Simulation summary

According to r2SCAN+SOC, hexagonal InMo3Te3 (P63/m) (remark: The undoped crystal's own electrons and holes change the coefficient by 10 μV/K or more up to 10²⁰ per cm³ at 300 K, up to 10²⁰ at 600 K and up to 10²⁰ at 900 K, and the second set's often at heavier doping and lower temperature too. Those values, of which some even have their sign reversed, hang on the overlap, and on giving electrons and holes the same relaxation time. r2SCAN can close a real gap) has an intrinsic S_aa(300 K) of -10 μV K⁻¹, an intrinsic S_aa(600 K) of -37 μV K⁻¹, an intrinsic S_aa(900 K) of -65 μV K⁻¹, an undoped c-axis Seebeck coefficient at 300 K of 23 μV K⁻¹, an undoped c-axis Seebeck coefficient at 600 K of 3 μV K⁻¹ and an undoped c-axis Seebeck coefficient at 900 K of -5 μV K⁻¹.
At the r2SCAN+SOC level, α-PbO shows an intrinsic S_aa(900 K) of -629 μV K⁻¹ and an undoped c-axis Seebeck coefficient at 900 K of -328 μV K⁻¹.
According to r2SCAN+SOC, monoclinic BiAsTe3 (P21/m) (remark: The undoped crystal's own electrons and holes change the coefficient by 10 μV/K or more up to 10¹⁸ per cm³ at 300 K, up to 10²⁰ at 600 K and up to 10²⁰ at 900 K, and the second set's often at heavier doping and lower temperature too. Those values, of which some even have their sign reversed, hang on the gap, and on giving electrons and holes the same relaxation time. r2SCAN usually makes a gap too narrow. HSE06 gives these bands a gap of 0.40 eV) has an intrinsic S(300 K) along the σ_max axis of -81 μV K⁻¹, an intrinsic S(600 K) along the σ_max axis of -127 μV K⁻¹, an intrinsic S(900 K) along the σ_max axis of -121 μV K⁻¹, a thermoelectric power of the undoped crystal along its second-best conducting axis at 300 K of 30 μV K⁻¹, a thermoelectric power of the undoped crystal along its second-best conducting axis at 600 K of -40 μV K⁻¹ and a thermoelectric power of the undoped crystal along its second-best conducting axis at 900 K of -50 μV K⁻¹.
According to HSE06+SOC, rhombohedral CuGePS (R3m) has an intrinsic S_aa(300 K) of -314 μV K⁻¹, an intrinsic S_aa(600 K) of -202 μV K⁻¹, an intrinsic S_aa(900 K) of -173 μV K⁻¹, an undoped c-axis Seebeck coefficient at 300 K of -558 μV K⁻¹, an undoped c-axis Seebeck coefficient at 600 K of -295 μV K⁻¹ and an undoped c-axis Seebeck coefficient at 900 K of -200 μV K⁻¹.
According to r2SCAN+SOC, CuPt-ordered Ga2AsP has an undoped Seebeck coefficient at 900 K of -286 μV K⁻¹.
According to HSE06+SOC, orthorhombic AgNbS3 (Cmcm) has an undoped c-axis Seebeck coefficient at 300 K of 191 μV K⁻¹, an undoped c-axis Seebeck coefficient at 600 K of 124 μV K⁻¹ and an undoped c-axis Seebeck coefficient at 900 K of 106 μV K⁻¹.
According to HSE06+SOC, orthorhombic BaCaMgSbP (Cmc21) has an intrinsic S_aa(600 K) of -434 μV K⁻¹, an intrinsic S_aa(900 K) of -312 μV K⁻¹, a thermopower S (undoped, b direction, 600 K) of -508 μV K⁻¹, a thermopower S (undoped, b direction, 900 K) of -307 μV K⁻¹, an undoped c-axis Seebeck coefficient at 600 K of 178 μV K⁻¹ and an undoped c-axis Seebeck coefficient at 900 K of 101 μV K⁻¹.
At the r2SCAN+SOC level, Sr2AgCuO4 (P4/mmm) (remark: The undoped crystal's own electrons and holes change the coefficient by 10 μV/K or more up to 10²¹ per cm³ at 300 K, up to 10²¹ at 600 K and up to 10²¹ at 900 K, and the second set's often at heavier doping and lower temperature too. Those values hang on the overlap, and on giving electrons and holes the same relaxation time. r2SCAN can close a real gap. HSE06 gives these bands no gap) shows an undoped Seebeck coefficient at 300 K of 7 μV K⁻¹, an undoped Seebeck coefficient at 600 K of 13 μV K⁻¹ and an undoped Seebeck coefficient at 900 K of 18 μV K⁻¹.
According to HSE06+SOC, Sc2Te3 (C2/m) has an undoped Seebeck coefficient at 300 K of 36 μV K⁻¹, an undoped Seebeck coefficient at 600 K of 7 μV K⁻¹ and an undoped Seebeck coefficient at 900 K of 0 μV K⁻¹.
According to r2SCAN+SOC, C40 CrSi2 (remark: The undoped crystal's own electrons and holes change the coefficient by 10 μV/K or more up to 10¹⁹ per cm³ at 600 K and up to 10²⁰ at 900 K, and the second set's often at heavier doping and lower temperature too. Those values hang on the gap, and on giving electrons and holes the same relaxation time. HSE06 gives these bands a gap of 1.37 eV) has an undoped Seebeck coefficient at 300 K of -30 μV K⁻¹, an undoped Seebeck coefficient at 600 K of 39 μV K⁻¹ and an undoped Seebeck coefficient at 900 K of 83 μV K⁻¹.
According to HSE06 hybrid DFT, tetragonal HoB2C2 (P4/mbm) has an intrinsic S_aa(300 K) of -1 μV K⁻¹, an intrinsic S_aa(600 K) of -3 μV K⁻¹, an intrinsic S_aa(900 K) of -4 μV K⁻¹, an undoped c-axis Seebeck coefficient at 300 K of -11 μV K⁻¹, an undoped c-axis Seebeck coefficient at 600 K of -22 μV K⁻¹ and an undoped c-axis Seebeck coefficient at 900 K of -28 μV K⁻¹.
At the r2SCAN+SOC level, HgCdOSe (Pca21) (remark: The undoped crystal's own electrons and holes change the coefficient by 10 μV/K or more up to 10²⁰ per cm³ at 300 K, up to 10²¹ at 600 K and up to 10²¹ at 900 K, and the second set's often at heavier doping and lower temperature too. Those values, of which some even have their sign reversed, hang on the overlap, and on giving electrons and holes the same relaxation time. r2SCAN can close a real gap. HSE06 gives these bands a gap of 0.16 eV) shows an intrinsic S_aa(300 K) of -34 μV K⁻¹, an intrinsic S_aa(600 K) of -47 μV K⁻¹, an intrinsic S_aa(900 K) of -56 μV K⁻¹, a thermopower S (undoped, b direction, 300 K) of -46 μV K⁻¹, a thermopower S (undoped, b direction, 600 K) of -63 μV K⁻¹ and a thermopower S (undoped, b direction, 900 K) of -76 μV K⁻¹.
At the HSE06+SOC level, tetragonal CuIn2PS2 (I-4m2) shows an intrinsic S_aa(600 K) of -550 μV K⁻¹, an intrinsic S_aa(900 K) of -357 μV K⁻¹, an undoped c-axis Seebeck coefficient at 600 K of -622 μV K⁻¹ and an undoped c-axis Seebeck coefficient at 900 K of -429 μV K⁻¹.
According to HSE06+SOC, orthorhombic LaPS (Pnma) has an undoped Seebeck coefficient at 600 K of -487 μV K⁻¹ and an undoped Seebeck coefficient at 900 K of -339 μV K⁻¹.
At the r2SCAN+SOC level, orthorhombic CuPSe (Pnma) (remark: The undoped crystal's own electrons and holes change the coefficient by 10 μV/K or more up to 10²¹ per cm³ at 300 K, up to 10²¹ at 600 K and up to 10²¹ at 900 K, and the second set's often at heavier doping and lower temperature too. Those values, of which some even have their sign reversed, hang on the overlap, and on giving electrons and holes the same relaxation time. r2SCAN can close a real gap) shows an undoped c-axis Seebeck coefficient at 300 K of 11 μV K⁻¹, an undoped c-axis Seebeck coefficient at 600 K of 52 μV K⁻¹ and an undoped c-axis Seebeck coefficient at 900 K of 86 μV K⁻¹.
At the r2SCAN+SOC level, monoclinic SrGe3S4 (Pm) (remark: The undoped crystal's own electrons and holes change the coefficient by 10 μV/K or more up to 10¹⁸ per cm³ at 900 K, and the second set's often at heavier doping and lower temperature too. Those values hang on the gap, and on giving electrons and holes the same relaxation time. r2SCAN usually makes a gap too narrow. HSE06 gives these bands a gap of 1.19 eV) shows an undoped Seebeck coefficient at 600 K of -409 μV K⁻¹ and an undoped Seebeck coefficient at 900 K of -260 μV K⁻¹.